Within DFT-r2SCAN, neutral antisite lanthanum on the iron sublattice (7-fold site) in LaFe3Ge2 (P6_3/mmc) (36-atom cell, from the pure elements) is found to have a defect formation energy of 2.37 eV.

A neutral Rh-on-Cu antisite in LaRh2Cu4 (I4/mmm) (28-atom cell, from the pure elements) was studied in DFT-PBEsol, where its defect formation energy equals -0.18 eV.